Calculated properties

Q: What does HSEsol give for Ta2GaC MAX phase (P63/mmc) (+2.4% uniaxial strain along [1-100])?
A: The mean atomic volume is 14.0 Å³/atom.

Q: What does HSE give for AcLuSe3 (Cmcm, orthorhombic)?
A: The theoretical band gap is 1.37 eV.

Q: What does HSE give for Pd3Bi (Pmmn)?
A: The mean atomic volume is 17.1 Å³/atom.

Q: What does GGA-PBEsol give for CoP (I41md, tetragonal)?
A: The volumetric mass density is 6.512 g cm⁻³, the avg. NN distance rNN is 2.258 angstrom, the lattice constant a is 2.863 angstrom, the c-axis length is 11.19 angstrom and the avg. NN distance at the Co site (6 neighbors) is 2.271 angstrom.
When CoP (MnP type, Pnma) is measured, the density is 6.24 g/cm³.

Task: estimate the DFT-LDA result for SrMg2TeO6 (R-3, rhombohedral) (at p = 2.5 GPa).
Answer: theoretical direct band gap 3.686 eV

Q: What does DFT-LDA give for hexagonal diamond Si (P63/mmc) (-2% biaxial strain in the (11-20) plane)?
A: The ΔE vs. the undeformed cell is 10.71 meV per atom and the half-trace of the in-plane stress tensor (compression negative) is -4.321 GPa.

Q: What does rVV10 give for PoSe2 (C2/m, monoclinic) (remark: doubtful: it relaxed to a cell whose proportions differ from the given one's by over 8%)?
A: The ΔEf is -0.06 eV atom⁻¹.

Q: What does PBEsol+D3(BJ) give for LuFClI (R3m, rhombohedral) (remark: without LO-TO splitting)?
A: The maximum zone-center phonon frequency (no LO-TO splitting) is 381 cm^-1.

Task: estimate the PET-MAD-S 1.6 (machine-learned potential) result for NbWAu8 (Cmmm, orthorhombic).
Answer: lowest Γ-point phonon frequency excluding acoustic modes (imaginary reported as negative) 40.58 cm^-1

Q: What does AM05 give for SrCaAu2Ga2 (P-3m1, trigonal) (uniaxially strained by +0.75% along [1-100])?
A: The DOS near EF (about ±0.2 eV) is 0.555 states/eV per atom.

Q: What does DFT-LDA give for Rb2MgICl3 (Immm, orthorhombic)?
A: The directional harmonic mean hole mass ⟨1/mh*⟩⁻¹ is 1.148 m₀.

Q: What does GGA-PBEsol give for TaAl2 (Pmmn, orthorhombic)?
A: The λ is 0.464 and the electron MFP at 300 K is 7.018 nm.